Ca₂MgAu₃Al₄ in C222, #21, Ge at the Al position (GeAl) (site 3 of 3), 1 out of 12 | HSE06 | density of states within about 0.4 eV of the Fermi level 0.420 states/eV per atom
Hf₂PdAg₃ in P4mm, #99, neutral Ag antisite on the Hf site (AgHf) (next to 9 Ag and 1 Pd), 24-site supercell | r2SCAN+SOC | density of states within about 0.4 eV of the Fermi level 0.386 states/eV per atom